crystal, symmetry, functional, result, experiment
Li3SrAlTe4 (lithium strontium aluminum telluride), #62, r2SCAN, calculated least direct gap 2.48 eV, -
CaYRh4 intermetallic, #216, isotropic Eliashberg theory in PBEsol, superconducting temperature by isotropic Eliashberg theory 0.4 K, -
K2AgCoF6 (potassium silver cobalt fluoride), #225, r2SCAN+U, volume 15.3 Å³/atom, -
beta-CsBiS2, #14, r2SCAN+rVV10, calculated least direct gap 2.11 eV, "band gap 1.43 eV (β, CsSbS2 type)"
CrP, P-6m2, r2SCAN, phonon-limited resistivity at 300 K 21.4 μΩ cm, -
TaRh2B2, P31, r2SCAN, density 12.06 g/cm³; energy above competing phases -11 meV/atom; cohesive energy 6.87 eV/atom; states at Fermi level 0.38 per eV per atom, -
chalcopyrite AgAlTe2, -, r2SCAN, shear modulus 17 GPa; Young's modulus 47 GPa, -
IrSI, #216, TASK, calculated excess of the least direct gap over the band gap in TASK 0.00 eV, -